Calculated properties

Calculations on an In atom (bonded to 6 O at 2.09 to 2.50 Å) in amorphous In-Zn-O with In:Zn = 2:1 (sample 1, generated by quenching, no defect introduced) with r²SCAN (remark: such values missed their lab check, which had only other elements; a learned potential made the glass) yield a quadrupole coupling C_Q of ¹¹⁵In of -259 MHz and a field-gradient asymmetry η of 0.88. With HSE06 on r²SCAN geometries, we obtain for an In atom (bonded to 5 O at 2.02 to 2.35 Å) in amorphous InGaZnO4 (sample 2, generated by quenching, no defect introduced) (remark: such values missed their lab check, which had only other elements; a learned potential made the glass; the sign means little, as η is near 1) a quadrupole coupling C_Q of ¹¹⁵In of -328 MHz. Calculations on an In atom (bonded to 6 O at 2.12 to 2.22 Å) in amorphous 2:3:1 indium-gallium-zinc oxide (sample 2, generated by quenching, no defect introduced) with LAK on r²SCAN geometries (remark: such values missed their lab check, which had only other elements; a learned potential made the glass) yield a quadrupole coupling C_Q of ¹¹⁵In of 119 MHz. With HSE06 on r²SCAN geometries, we obtain for an In atom (bonded to 6 O; 3.96 Å from the defect) at an O vacancy (charge +2; the missing O was bonded to 1 In and 2 Ga; nearest metals Ga at 2.1 Å, In at 2.4 Å, Ga at 2.6 Å, In at 3.3 Å and In at 3.3 Å) in amorphous In-Ga-O with In:Ga = 2:1 (remark: such values missed their lab check, which had only other elements; a learned potential made the glass; the sign means little, as η is near 1) a quadrupole coupling C_Q of ¹¹⁵In of 113 MHz. With HSE06 on r²SCAN geometries, we obtain for an In atom (bonded to 5 O; 2.90 Å from the defect) at interstitial H (charge +1; as a hydroxyl; nearest metals Zn at 2.4 Å, Zn at 2.5 Å, Zn at 2.5 Å, Zn at 2.5 Å and In at 2.6 Å) in amorphous In-Zn oxide (In:Zn = 1:3) (remark: such values missed their lab check, which had only other elements; a learned potential made the glass; the sign means little, as η is near 1) a quadrupole coupling C_Q of ¹¹⁵In of -221 MHz. Calculations on an In atom (neighbours O at 2.06, 2.08, 2.09, 2.23 and 2.24 Å; nearest metal Zn at 3.21 Å; 2.33 Å from the defect) at an O vacancy (charge +2; the missing O was bonded to 2 In, 1 Ga and 1 Zn; nearest metals Ga at 2.3 Å, In at 2.3 Å, In at 2.5 Å, Zn at 2.7 Å and In at 3.6 Å) in amorphous In-Ga-Zn oxide (In:Ga:Zn = 4:1:1) with HSE06 on r²SCAN geometries (remark: such values missed their lab check, which had only other elements; a learned potential made the glass; includes a lasting rearrangement of the glass) yield a quadrupole coupling C_Q of ¹¹⁵In of 305 MHz and a field-gradient asymmetry η of 0.45. With LAK on r²SCAN geometries, we obtain for an In atom (bonded to 4 O; to 5 O without the defect; 2.05 Å from the defect) at an O vacancy (charge 0; the missing O was bonded to 3 In; nearest metals In at 1.7 Å, In at 2.1 Å, In at 2.1 Å, In at 3.1 Å and In at 3.6 Å) in amorphous In-Ga-Zn oxide (In:Ga:Zn = 10:1:1) (remark: such values missed their lab check, which had only other elements; a learned potential made the glass) a quadrupole coupling C_Q of ¹¹⁵In of 232 MHz. Calculations on an In atom (neighbours O at 2.09, 2.09, 2.12, 2.17 and 2.20 Å; nearest metal In at 3.05 Å; 2.41 Å from the defect) at interstitial H (charge +1; as a hydroxyl; nearest metals Zn at 2.4 Å, In at 2.4 Å, In at 2.7 Å, In at 2.8 Å and In at 3.0 Å) in amorphous 4:2:3 indium-gallium-zinc oxide with r²SCAN (remark: such values missed their lab check, which had only other elements; a learned potential made the glass) yield a quadrupole coupling C_Q of ¹¹⁵In of 259 MHz and a field-gradient asymmetry η of 0.27.